DFT results

| crystal | symmetry | case | functional | remark | result |
|---|---|---|---|---|---|
| VNi5 | Cmmm | - | SevenNet-0 (machine-learned potential) | - | mean atomic volume 11.0 Å³ per atom |
| Sc3RhCo2Ge3 | Amm2 | - | AM05 | - | electronic density of states near the Fermi level (within about 0.2 eV) 0.527 states/eV per atom |
| NaBeAs | P6_3/mmc | +2% isotropic strain within the (10-10) plane | PBEsol | doubtful | static εr 12.8 |
| Li14P2N6O3 | P-3 | - | TPSS | - | theoretical lowest direct bandgap 4.128 eV |
| Sr2Ta2O7 (strontium pyrotantalate) | Cmc2_1 | +1% isotropic strain within the (001) plane | r2SCAN | doubtful | harmonic mean of the directional hole effective masses 1.877 mₑ |
| Pt7Pb | Fm-3m | - | r2SCAN | - | ν_VRH 0.411; polycrystalline longitudinal sound velocity 3.784 km s⁻¹; aggregate shear-wave velocity VS 1.470 km s⁻¹; elastic-constant Debye temperature TD 196.0 K |
| K6H4ClF | C2/m | - | optB88-vdW | - | theoretical lowest direct bandgap 3.662 eV |
| NaRhS2 | P-3m1 | - | WC | - | harmonic mean of the directional hole effective masses 1.305 mₑ |
| K2Au4AsP | C2 | C2 ordering | vdW-DF-cx | doubtful: it includes the strain energy of another functional's geometry | ΔE vs. I-4 order 6.644 meV/atom |
| AgGa4AlSe8 | P-42m | on the lattice of AgIn4AlSe8 | PBEsol | - | bulk elastic modulus 20 GPa |
| PdNS2F6 | Cmmm | - | r2SCAN+D3(BJ) | doubtful | E_f -0.93 eV per atom |
| Pd3AuSn6 | R-3m | - | PET-OMat-S (machine-learned potential) | - | lowest ω_opt(Γ) (< 0 if imaginary) 33.03 1/cm |
| Cu3SbS4 | P-43m | -2% biaxial strain in the (110) plane | r2SCAN | doubtful: the cells may differ in a second way, such as a distortion that only some of them made, so their differences needn't come from the stated change | shortest bond length from S to its first coordination sphere 2.385 Å |
| Cs2FeBrF6 | I4/mmm | ε_[110] = +2.4%, uniaxial | HSE06 | - | mean atomic volume 21.0 Å³ per atom |
| Li8Zn | I4/mmm | - | LDA | doubtful: the k-mesh, or the interpolation on it, may be too coarse | electronic density of states near the Fermi level (within about 0.2 eV) 0.419 states/eV per atom |
| Li2MnAlO4 | Pmn2_1 | - | PET-OMat-S (machine-learned potential) | - | lowest ω_opt(Γ) (< 0 if imaginary) 149.0 1/cm |